We ran PET-OMAD-S (machine-learned potential) on ZrRhSi [No. 62] (remark: without LO-TO splitting) and found that its highest phonon wavenumber at q = 0 (without LO–TO splitting) is 380 cm-1.